First-principles data

When loss of a C atom from CCCHCHCC* to the Mo(111) surface, leaving CCHCHCC* + C* is calculated with r²SCAN+rVV10//rev-vdW-DF2 (remark: the same calculation in rev-vdW-DF2 missed its lab check), the activation barrier from the adsorbed reactant is 1.19 eV.
We ran r²SCAN+rVV10//rev-vdW-DF2 on CH3CH2CH2CH2(ads) → CH3CH2CHCH2(ads) + H(ads) on the Ru(10-15) surface (remark: the same calculation in rev-vdW-DF2 missed its lab check) and found that its activation barrier from the adsorbed reactant is 0.05 eV.